Calculated properties

Formula  Symmetry  System  Functional  Result
Nb4Ni5Sn5  I-4  -  r2SCAN  V/N 18.6 Å³ per atom
HfNbMo  Imma  -  r2SCAN  per-atom electron population of the occupied Hf(5d) states 2.8; Hf 5d-band center vs. EF (occupied states) -1.25 eV; per-atom electron population of the occupied Nb(4d) states 4.3; Nb 4d-band center vs. EF (occupied states) -1.73 eV; per-atom electron population of the occupied Mo(4d) states 5.3; Mo 4d-band center vs. EF (occupied states) -1.84 eV
tetragonal ordered Ta2.5Nb0.5Mo2  P4/mmm, No. 123  -  r2SCAN  dNN(Ta–Mo) 2.76 Å; dNN(Ta–Nb) 2.87 Å
hexagonal AgSnTm  P6_3mc, No. 186  Mössbauer hyperfine parameters of 119Sn  r2SCAN  isomeric shift of Sn referred to CaSnO3 or SnO2 1.66 mm/s; QS(Sn) -0.46 mm/s; tin electric field gradient (Vzz) 5.56 ×10²¹ V/m²; asymmetry parameter of the electric field gradient at Sn 0.00
monoclinic ordered Ba2AuAs0.5P0.5  P2/m, No. 10  -  r2SCAN+rVV10  E above hull 90 meV atom⁻¹; atomization energy per atom 3.93 eV/atom; calculated density 5.98 g/cm3; DFT+SOC formation energy -1.006 eV/atom
tetragonal AuBi4Mg10  I4/m, No. 87  -  r2SCAN+rVV10  optical dielectric constant (real part, 633 nm) 11; imaginary part of the dielectric constant at a wavelength of 633 nm 19
hexagonal As2CaIn2  P6_3/mmc, No. 194  -  r2SCAN+rVV10 shifted to the HSE06 gap  theoretical absorption onset relative to the band gap 0.28 eV; threshold energy for direct absorption of 10 per micrometer 2.39 eV; α_direct at λ = 589 nm 6.6 per μm; ideal solar cell efficiency for a 0.5 μm thick absorber with direct absorption only 14.2 %
monoclinic CaF6Te  C2/m, No. 12  -  r2SCAN  theoretical band gap 4.86 eV
orthorhombic CaCuLaS3  Pnma, No. 62  -  r2SCAN  m*_DOS (electrons) 1.4 m_0; effective density of states for electrons at T = 300 K 4.1e+19 cm⁻³; E_CB2 − E_CB1 0.03 eV; hole effective mass 3.9 m_0; mdh* 8.4 m_0; VB effective density of states at 300 K 6.1e+20 cm⁻³
orthorhombic Ag5Mg7Sr  Imm2, No. 44  -  r2SCAN  volume-specific absorption cross-section σ_abs/V of a small sphere in H₂O (400–700 nm) 24 μm²/μm³; volume-specific absorption cross-section σ_abs/V of a small sphere in H₂O (700–1350 nm) 1.6 μm²/μm³
Sc3Zr2Al  Cmmm  -  r2SCAN  absorptive part of the interband relative permittivity at 3 eV 12; absorptive part of the interband relative permittivity at 5 eV 6.3
monoclinic I8In2Ra  C2/m, No. 12  -  r2SCAN+rVV10  formation energy per atom -0.96 eV/atom
monoclinic ordered K1.5Li0.5ThO3  C2/m, No. 12  -  r2SCAN  formation energy per atom -2.80 eV/atom
orthorhombic Ca2Pt2Si  Fdd2, No. 43  -  r2SCAN  bulk modulus K 85 GPa
V2In  I4/mmm  -  r2SCAN+SOC  magnetic anisotropy constant K 0.39 MJ/m³; magnetic anisotropy energy (MAE) 0.059 meV per magnetic atom
Hf3Pd3Al2  P63/mcm  -  r2SCAN  DOS(EF) (with SOC) 0.51 per eV per atom
hexagonal AuCaGa  P-6m2, No. 187  -  r2SCAN  calcium 3d density of states at the Fermi energy per eV per calcium atom 0.29; gold 5d density of states at the Fermi energy per eV per gold atom 0.084; gallium 4s density of states at the Fermi energy per eV per gallium atom 0.045; gallium 4p density of states at the Fermi energy per eV per gallium atom 0.71
monoclinic AuNa2NpO6  C2/m, No. 12  -  r2SCAN  sodium electric field gradient (Vzz) -1.33 ×10²¹ V/m²; asymmetry parameter of the electric field gradient at Na 0.58; size of the Na NMR quadrupolar coupling CQ 3.34 MHz; Na NQR frequency ν_NQR (highest line) 1.76 MHz
Cs2YScTe4  P2/m  -  HSE06  theoretical min. direct gap 1.71 eV; theoretical band gap including spin-orbit coupling 1.40 eV; theoretical direct band gap with SOC 1.40 eV
rhombohedral InMgRh4Sc2  R-3m, No. 166  -  r2SCAN  bulk modulus K 152 GPa
hexagonal Ca6CuSb2  P-62m, No. 189  -  r2SCAN+rVV10  volume-specific absorption cross-section σ_abs/V of a small sphere in H₂O (400–700 nm) 20 μm²/μm³; volume-specific absorption cross-section σ_abs/V of a small sphere in H₂O (700–1350 nm) 8.6 μm²/μm³
monoclinic Ag2Sr8Zn  Cm, No. 8  -  r2SCAN  strontium 4d density of states at the Fermi energy per eV per strontium atom 0.67; silver 4d density of states at the Fermi energy per eV per silver atom 0.024; zinc 3d density of states at the Fermi energy per eV per zinc atom 0.004
scheelite-type BiNaO8W2  I-4, No. 82  -  r2SCAN  effective mass of electrons 1.20 m_0
tetragonal ordered RhIn0.75Al0.25  P4/mmm, No. 123  -  r2SCAN  absorptive part of the interband relative permittivity at 0.5 eV 25; absorptive part of the interband relative permittivity at 0.75 eV 35; absorptive part of the interband relative permittivity at 1 eV 24; absorptive part of the interband relative permittivity at 1.25 eV 20; absorptive part of the interband relative permittivity at 1.5 eV 18; absorptive part of the interband relative permittivity at 2 eV 14